When cyclo[CH(O)CHCHCHCHCH]* + * → cyclo[CCHCH(O)CHCHCH]* + H* over Ru(0001) is calculated with harmonic transition-state theory on rev-vdW-DF2 (remark: this method missed its lab check on barriers), the log10 of the forward rate constant in s⁻¹ (200 °C) is 5.8, the log10 of the forward rate constant in s⁻¹ (300 °C) is 7.1, the log10 of the forward rate constant in s⁻¹ (400 °C) is 8.1 and the log10 of the backward rate constant in s⁻¹ (300 °C, per site at unit coverages) is 8.6.

When AlH(CH3)2* + TiF4* -> AlH(CH3)2F* + TiF3* on γ-TiAl(110) with Al termination is calculated with harmonic transition-state theory on r2SCAN+rVV10//rev-vdW-DF2 (remark: the same calculation in rev-vdW-DF2 missed its lab check on barriers; the slab's lower magnetic state isn't used), the log10 of the forward rate constant in s⁻¹ (200 °C, per site at unit coverages) is 3.4, the log10 of the forward rate constant in s⁻¹ (300 °C, per site at unit coverages) is 5.2 and the log10 of the forward rate constant in s⁻¹ (400 °C, per site at unit coverages) is 6.4.

When the dissociation step P2* → 2P* on the Si-terminated t-WSi2(112) surface is calculated with harmonic transition-state theory on r2SCAN+rVV10//rev-vdW-DF2 (remark: the same calculation in rev-vdW-DF2 missed its lab check on barriers; the surface itself rearranges), the log10 of the forward rate constant in s⁻¹ (200 °C) is 8.2, the log10 of the forward rate constant in s⁻¹ (300 °C) is 9.0, the log10 of the forward rate constant in s⁻¹ (400 °C) is 9.6 and the log10 of the backward rate constant in s⁻¹ (300 °C, per site at unit coverages) is 6.3.

When CH3C* + O* -> CH2C* + OH* on Rh (211) is calculated with harmonic transition-state theory on RPBE//rev-vdW-DF2, the log10 of the forward rate constant in s⁻¹ (200 °C, per site at unit coverages) is 2.1, the log10 of the forward rate constant in s⁻¹ (300 °C, per site at unit coverages) is 3.9, the log10 of the forward rate constant in s⁻¹ (400 °C, per site at unit coverages) is 5.1 and the log10 of the backward rate constant in s⁻¹ (300 °C, per site at unit coverages) is 5.0.

When the formation of CH2C* and C* from CH2CC* on the Mo/N-terminated (001) facet of β-phase Mo2N is calculated with harmonic transition-state theory on r2SCAN+rVV10//rev-vdW-DF2 (remark: the same calculation in rev-vdW-DF2 missed its lab check on barriers; the program warned about an electronic state), the log10 of the forward rate constant in s⁻¹ (200 °C) is -5.1, the log10 of the forward rate constant in s⁻¹ (300 °C) is -1.7 and the log10 of the forward rate constant in s⁻¹ (400 °C) is 0.7.

We ran harmonic transition-state theory on optB88-vdW//rev-vdW-DF2 on CH3CH* → CH2CH* + H* on the Ni/Si-terminated NiSi(010) surface (lattice parameters b < a < c) (remark: the same calculation in rev-vdW-DF2 missed its lab check on barriers; the barrier may be too low, as DFT didn't follow the whole path) and found that its log10 of the forward rate constant in s⁻¹ (200 °C) is 0.9, its log10 of the forward rate constant in s⁻¹ (300 °C) is 2.8, its log10 of the forward rate constant in s⁻¹ (400 °C) is 4.2 and its log10 of the backward rate constant in s⁻¹ (300 °C, per site at unit coverages) is 3.9.

We ran harmonic transition-state theory on RPBE//rev-vdW-DF2 on the reaction SiI3* → SiI2* + I* on Si-terminated Mo3Si(110) and found that its log10 of the forward rate constant in s⁻¹ (200 °C) is 10.8, its log10 of the forward rate constant in s⁻¹ (300 °C) is 11.1, its log10 of the forward rate constant in s⁻¹ (400 °C) is 11.3 and its log10 of the backward rate constant in s⁻¹ (300 °C, per site at unit coverages) is 11.0.

When dissociation of adsorbed IrO(acac) into adsorbed IrO and adsorbed acetylacetonate on the (111) surface of Ir (acac: acetylacetonate) is calculated with harmonic transition-state theory on optB88-vdW//rev-vdW-DF2 (remark: the same calculation in rev-vdW-DF2 missed its lab check on barriers; DFT didn't follow the whole path; the saddle is mainly another motion than the bond's breaking), the log10 of the forward rate constant in s⁻¹ (200 °C) is 7.0, the log10 of the forward rate constant in s⁻¹ (300 °C) is 8.0, the log10 of the forward rate constant in s⁻¹ (400 °C) is 8.7 and the log10 of the backward rate constant in s⁻¹ (300 °C, per site at unit coverages) is 4.9.

When the reaction SiN(C(CH3)(NCH3))(CH3)* → Me-amd* + Si* on Sc/Si-terminated ScSi(010) (axes c < a < b) (Me-amd: N,N'-dimethylacetamidinate) is calculated with harmonic transition-state theory on optB88-vdW//rev-vdW-DF2 (remark: the same calculation in rev-vdW-DF2 missed its lab check on barriers; the program warned about an electronic state), the log10 of the forward rate constant in s⁻¹ (200 °C) is 12.1, the log10 of the forward rate constant in s⁻¹ (300 °C) is 12.2, the log10 of the forward rate constant in s⁻¹ (400 °C) is 12.3 and the log10 of the backward rate constant in s⁻¹ (300 °C, per site at unit coverages) is 1.7.

When the reaction SiH3N(CH3)2* → N(CH3)2* + SiH3* on Si-terminated tetragonal MoSi2(112) precovered with 12.1 O per nm² (1.24 nm² cell) is calculated with harmonic transition-state theory on r2SCAN+rVV10//rev-vdW-DF2 (remark: the same calculation in rev-vdW-DF2 missed its lab check on clean surfaces' barriers; the surface itself rearranges; the layer has a lower arrangement that the search missed; may include a further rebuilding of the surface; may be too fast, as any rise to the separated fragments isn't counted), the log10 of the forward rate constant in s⁻¹ (200 °C) is -2.4, the log10 of the forward rate constant in s⁻¹ (300 °C) is 0.3 and the log10 of the forward rate constant in s⁻¹ (400 °C) is 2.1.

When *MoO2Cl → *MoOCl + *O on Mo(110) predosed with oxygen to 8.0 atoms nm⁻² (periodic surface cell of 1.12 square nanometres) is calculated with harmonic transition-state theory on RPBE//rev-vdW-DF2 (remark: the layer rearranges into a higher form than its reference, and a lower one may exist; the barrier may be too high, as the path starts above the reactants' lowest state; the saddle has no imaginary mode on a rigid slab), the log10 of the forward rate constant in s⁻¹ (200 °C) is 3.6, the log10 of the forward rate constant in s⁻¹ (300 °C) is 5.2 and the log10 of the forward rate constant in s⁻¹ (400 °C) is 6.3.

We ran harmonic transition-state theory on RPBE//rev-vdW-DF2 on the reaction TiI4* + Si* → TiI3* + SiI* on Si-terminated C54-TiSi2(111) (remark: the surface itself rearranges) and found that its log10 of the forward rate constant in s⁻¹ (200 °C, per site at unit coverages) is 8.6, its log10 of the forward rate constant in s⁻¹ (300 °C, per site at unit coverages) is 9.2 and its log10 of the forward rate constant in s⁻¹ (400 °C, per site at unit coverages) is 9.7.